Computed values

Compound & System & Theory & Remark & Highest harmonic wavenumber of the defect's atoms, with the host held [cm-1] & Bader charge of that F [e] \\
\hline
F_O defect in amorphous InGaZnO4 & charge +1, as a fluoride ion, with F bonded to Zn at 2.08 Å, In at 2.13 Å, In at 2.40 Å, In at 2.47 Å & r2SCAN & a learned potential made the glass & 406 & -0.80 \\